Computed values

Compound & Symmetry & System & Functional & Cell volume per atom [Å³ per atom] \\
\hline
ordered TaAs0.5P0.5 & #44 & -0.8% isotropic strain within the (100) plane & DFT (PBEsol) & 16.1 \\